Calculated properties

Task: estimate the transition-state theory on ωB97M-V//r²SCAN+rVV10 result for the reaction O-H* + Hf(OiPr)4 → O-Hf(OiPr)3* + iPrOH (Hf(OiPr)4 = tetraisopropoxohafnium) on amorphous HfO$_2$ with 6.7 OH per 100 Å² of surface (2.39 nm² cell, gas at 10 Pa) (remark: r2SCAN+rVV10 missed its lab check on sticking probabilities; one patch of a glass that a learned potential made).
Answer: base-10 logarithm of the per-site net rate in s⁻¹ at 150 °C, assuming no competing reactions -1.2, base-10 logarithm of the per-site net rate in s⁻¹ at 250 °C, assuming no competing reactions 2.3, base-10 logarithm of the per-site net rate in s⁻¹ at 350 °C, assuming no competing reactions 3.9 and base-10 logarithm of the per-site net rate in s⁻¹ at 450 °C, assuming no competing reactions 4.0

Task: estimate the transition-state theory on HSE06-D3(BJ)//r²SCAN+rVV10 result for the reaction [C4H9S]* + Ru(tmm)(CO)3 → [C4H9S]Ru(tmm)(CO)2* + CO (Ru(tmm)(CO)3 = tricarbonyl(trimethylenemethane)ruthenium) at a full inhibitor layer of butanethiol (bound by BuSH → C4H9S* + H*; 0.7 per nm²) on dehydrated a-SiO$_2$ (1.4 free OH nm⁻², strained and exposed Si) (1.45 nm² cell, gas at 10 Pa) (remark: not checked against measurements; an unconfirmed saddle; one patch of a glass that a learned potential made; the slab has a lower form; with estimated vibrations).
Answer: base-10 logarithm of the per-site net rate in s⁻¹ at 150 °C, assuming no competing reactions -14.7, base-10 logarithm of the per-site net rate in s⁻¹ at 250 °C, assuming no competing reactions -12.1 and base-10 logarithm of the per-site net rate in s⁻¹ at 350 °C, assuming no competing reactions -10.3

Task: estimate the transition-state theory on rev-vdW-DF2//r²SCAN+rVV10 result for the reaction TaCl5 → TaCl4* + Cl* at a full inhibitor layer of (dimethylamino)trimethylsilane (bound by SiMe3(NMe2) → SiC5H14N* + ½ H2; 1.9 per nm²), less one molecule per cell, on bare Ru(0001) (1.57 nm² cell, gas at 10 Pa) (remark: not checked against measurements; an unconfirmed saddle; the product can fall back, so it assumes a further step that takes 1 s; with estimated vibrations).
Answer: base-10 logarithm of the per-site net rate in s⁻¹ at 250 °C, assuming no competing reactions -0.2, base-10 logarithm of the per-site net rate in s⁻¹ at 400 °C, assuming no competing reactions -0.1 and base-10 logarithm of the per-site net rate in s⁻¹ at 550 °C, assuming no competing reactions 0.1

Task: estimate the transition-state theory on optB88-vdW//r²SCAN+rVV10 result for the reaction [C4H9S]* + AlEt3 → Et* + [C4H9S]AlEt2 (AlEt3 = triethylaluminium) at a full inhibitor layer of butanethiol (bound by BuSH → C4H9S* + ½ H2; 6.1 per nm²) on clean Cu(111) (1.48 nm² cell, gas at 10 Pa) (remark: not checked against measurements; a higher saddle may lie on the way; a surface atom is drawn up, over an unknown barrier; an inhibitor lifts off the surface, over an unknown barrier; an unconfirmed saddle; with estimated vibrations).
Answer: base-10 logarithm of the per-site net rate in s⁻¹ at 150 °C, assuming no competing reactions -15.6, base-10 logarithm of the per-site net rate in s⁻¹ at 250 °C, assuming no competing reactions -11.8 and base-10 logarithm of the per-site net rate in s⁻¹ at 350 °C, assuming no competing reactions -9.5

Task: estimate the transition-state theory on r²SCAN+rVV10 result for the reaction Ru(CO)3(dmbd·H)* + H2 → Ru(CO)2(dmbd·H)(H2)* + CO on TiN(111), with a full layer of O in the places of the next N, and H on one O in three, carrying the product of O-H* + Ru(dmbd)(CO)3 → O-Ru(CO)3(dmbd·H)* (0.93 nm² cell, gas at 10 Pa) (remark: not checked against measurements; a structure isn't fully relaxed; includes a rearrangement of the surface).
Answer: base-10 logarithm of the per-site net rate in s⁻¹ at 150 °C, assuming no competing reactions -3.5, base-10 logarithm of the per-site net rate in s⁻¹ at 250 °C, assuming no competing reactions -2.1, base-10 logarithm of the per-site net rate in s⁻¹ at 350 °C, assuming no competing reactions -1.2 and base-10 logarithm of the per-site net rate in s⁻¹ at 450 °C, assuming no competing reactions -0.5

Task: estimate the transition-state theory on optB88-vdW//r²SCAN+rVV10 result for the reaction Si(OH)(OtBu)3 → Si(OH)(OtBu)2* + OtBu* (Si(OH)(OtBu)3 = tris(tert-butoxy)(hydroxy)silane) at a full inhibitor layer of (dimethylamino)trimethylsilane (bound by SiMe3(NMe2) → SiC5H14N* + ½ H2; 2.0 per nm²), less one molecule per cell, on clean W(110) (1.48 nm² cell, gas at 10 Pa) (remark: not checked against measurements; an unconfirmed saddle; the product can fall back, so it assumes a further step that takes 1 s; with estimated vibrations).
Answer: base-10 logarithm of the per-site net rate in s⁻¹ at 150 °C, assuming no competing reactions -16.6, base-10 logarithm of the per-site net rate in s⁻¹ at 250 °C, assuming no competing reactions -13.9 and base-10 logarithm of the per-site net rate in s⁻¹ at 350 °C, assuming no competing reactions -14.2